Ca3TlN in Pm-3m by r2SCAN -> mean net atomic charge of Ca from Bader analysis 1.35 e, mean net atomic charge of Tl from Bader analysis -1.99 e, mean net atomic charge of N from Bader analysis -2.07 e
Pu2Tl2TeSe6 in C2/m, no. 12 by r2SCAN+rVV10 -> absolute local spin moment on Pu including SOC 4.63 μ_B, total spin magnetic moment with spin-orbit coupling 9.70 μB per formula unit
CuBaSbSe3 in P21/m, no. 11 by r2SCAN+rVV10 -> single-crystal elastic constant C44 22.4 GPa, single-crystal elastic constant C55 20.8 GPa, single-crystal elastic constant C66 41.6 GPa, single-crystal elastic constant C15 -3.9 GPa, single-crystal elastic constant C25 -2.5 GPa, single-crystal elastic constant C35 0.5 GPa
NiTi4N2 in Cmcm, no. 63 by r2SCAN -> interband imaginary permittivity ε″ at 3 eV 16, interband imaginary permittivity ε″ at 5 eV 8.6
FeLaSi2 in P-1, no. 2 by r2SCAN -> electronic density of states at the Fermi level N(E_F) 0.42 per eV per atom
La3SnTe2 in Immm by r2SCAN+rVV10 (remark: metallic, and in good metals electrons carry most of the heat) -> electronic thermal conductivity at 300 K from the Wiedemann–Franz law (r2SCAN) 26 W/m-K, ratio of bulk modulus to shear modulus 1.82, longitudinal sound velocity 3.90 km/s, transverse elastic wave velocity v_t 2.20 km/s, average sound velocity 2.44 km/s, Debye temperature (Θ_D) 224 K, minimum lattice contribution to the thermal conductivity 0.44 W/m-K
MgBaRb2F6 in P21/c, no. 14 by r2SCAN -> ΔE_hull 70 meV/atom, cohesive energy 4.59 eV/atom, calculated density 4.14 g/cm³
KLiPu2O4 in Cmcm by r2SCAN -> VB1–VB2 splitting in the spin channel of the VBM 0.00 eV
AcBrF2 in Cmcm by r2SCAN -> minimum actinium–fluorine bond distance d_min 2.53 Å, minimum actinium–bromine bond distance d_min 3.17 Å
La3Rh7Pd2 in R-3m by r2SCAN -> mean atomic volume 18.2 Å3/atom
RhScLa in P4/nmm, no. 129 by r2SCAN -> plasma frequency ω_p 3.91 eV, root mean square (RMS) electron velocity on the Fermi surface 3.48 ×10⁵ m/s, resistivity–mean free path product (ρλ) 11.8 ×10⁻¹⁶ Ω m², ω_p,min 3.49 eV, maximum Drude plasma frequency 4.64 eV, resistivity–mean free path product along the best axis 9.27 ×10⁻¹⁶ Ω m²
InAu4Sc3 in P4/mmm, no. 123 by r2SCAN -> number of electrons in occupied 5p states per In atom 2.7, occupied In 5p band center relative to the Fermi level -3.38 eV
HgRhPu in Cmcm, no. 63 by r2SCAN -> average Bader volume of Pu 20.6 Å³, average Bader volume of Rh 19.9 Å³, average Bader volume of Hg 24.9 Å³
C18H14BrN in P1, no. 1 by r2SCAN+rVV10 -> ΔE_hull 265 meV/atom, cohesive energy 5.16 eV/atom, calculated density 1.53 g/cm³
ErAcPdSe3 in P21/m by r2SCAN+rVV10 -> minimum palladium–selenium bond distance d_min 2.55 Å, minimum erbium–selenium bond distance d_min 2.75 Å, minimum actinium–selenium bond distance d_min 3.09 Å
Tl3TiCl6 in P21/c by r2SCAN+U+rVV10 -> zz component of the Ti electric-field-gradient tensor in its principal axis system 7.79 ×10²¹ V/m², EFG asymmetry (Ti) 0.19, Ti quadrupolar coupling constant C_Q (absolute value) 46.5 MHz, position of the highest-frequency peak in the titanium NQR spectrum 9.94 MHz